Calculated properties

When a dilute Y solute in ZrGe (Pnma) is calculated with r2SCAN, the enthalpy of solution of Y substituting for Zr is -1.52 eV, the Zr-site substitutional solution enthalpy of Y at solute saturation is 0.31 eV and the change in supercell volume on replacing one zirconium atom with yttrium is 6.7 Å^3.